Calculated properties

MgZnH3F (#38) was studied in PBEsol, where its mean electron mass equals 0.37 electron masses.
Within revPBE+D3(BJ), alpha-NaOH (#63) (-1% [100] uniaxial strain) is found to have a mean electron mass of 0.52 electron masses.
Within WC, Li2NbTaO6 (R-3) is found to have a mean electron mass of 0.61 electron masses.
Within PBE, GeSi2 (I-4m2) (-1% uniaxial strain along [001]) is found to have a mean electron mass of 0.28 electron masses.
Pb3Ti2SnO9 (Pm) (+1.5% biaxial strain in the (001) plane) was studied in LDA+U (remark: doubtful), where its mean electron mass equals 0.89 electron masses.
Within MS2, In3I2Br (#187) is found to have a mean electron mass of 0.39 electron masses.
Within LDA, AlIn2Ga3N6 (Cm) (+1.5% uniaxial strain along [100]) is found to have a mean electron mass of 0.14 electron masses.
Within PBEsol, K3Sb2Cl9 (#150) (biaxial ε∥ = -1.5%, (0001) plane) is found to have a mean electron mass of 0.92 electron masses.
cubic SrHfO3 (at 8 GPa) was studied in rSCAN, where its mean electron mass equals 0.47 electron masses.
InGaAl2P4 (#156) was studied in PBE, where its mean electron mass equals 0.16 electron masses.
SiBr4 (P21/c) (at 1.5 GPa) was studied in LDA, where its mean electron mass equals 0.50 electron masses.
NaNbO3 (#38) was studied in PBEsol, where its mean electron mass equals 0.48 electron masses.
Within GLLB-SC, InGaAlP3 (P3m1) (+3.6% shear strain between [1-100] and [0001]) is found to have a mean electron mass of 0.14 electron masses.
Ag3SbO3 (#161) was studied in PBE+D3 (remark: doubtful), where its mean electron mass equals 1.30 electron masses.
In2O3 (#152) was studied in PBEsol (remark: doubtful: the gap is so narrow that the bands may be inverted), where its mean electron mass equals 0.13 electron masses. When In2O3 (Ia-3) is measured, the electron mass is 0.3 m_e (density-of-states).
Within PBE, SrAl6HfO12 (C2) (-1.5% biaxial strain in the (001) plane) is found to have a mean electron mass of 0.62 electron masses.
Within PBEsol, ordered Sn0.5Ge0.5O2 (#31) is found to have a mean electron mass of 0.19 electron masses.
Mo2Se3Te (P3m1) (+2.4% biaxial strain in the (0001) plane, other dimensions held) was studied in PBE, where its mean electron mass equals 0.70 electron masses.
Within PBE, CdZnGe2O6 (#146) is found to have a mean electron mass of 0.19 electron masses.
YAH (YAlO3) (-2.4% [1-100] uniaxial strain) was studied in r2SCAN, where its mean electron mass equals 0.42 electron masses.
ordered GaSe0.5S0.5 (#187) was studied in LDA, where its mean electron mass equals 0.14 electron masses.
Within PBE, AlBN2 (#156) is found to have a mean electron mass of 0.50 electron masses.
Li6O2ClBr (#123) (biaxial ε∥ = +2%, (001) plane) was studied in r2SCAN, where its mean electron mass equals 0.44 electron masses.
Within LDA, ordered Zr0.5Ti0.5O2 (#59) is found to have a mean electron mass of 0.84 electron masses.
Within r2SCAN, LaAlO3 (#140) (strained +3% in shear between [110] and [001]) is found to have a mean electron mass of 0.64 electron masses.
Within PBEsol, K2FCl (#123) is found to have a mean electron mass of 0.50 electron masses.
Within PBE, SiO2 (#33) (strained +1.5% in shear between [100] and [010]) is found to have a mean electron mass of 0.55 electron masses. Experimentally, SiO2 (amorphous) has an electron mass of 0.5 m_e (film, tunnelling effective mass, thermally grown thin oxide, Fowler-Nordheim tunnelling).
Within PBEsol, Rb2NiF6 (#225) ((001) biaxial strain, ε∥ = +3%, ε⊥ = 0) (remark: doubtful) is found to have a mean electron mass of 3.66 electron masses.
Within LAK, LaLu2ScO6 (P3m1) is found to have a mean electron mass of 1.35 electron masses.
Within LDA, ScInAl2As4 (#156) ((0001) biaxial strain, ε∥ = +1.5%, ε⊥ = 0) is found to have a mean electron mass of 0.86 electron masses.
MoSeTe (#187) was studied in PBE, where its mean electron mass equals 0.70 electron masses.
Within LDA, YSc2In2N5 (#44) ((001) biaxial strain, ε∥ = +2%, ε⊥ = 0) is found to have a mean electron mass of 0.27 electron masses.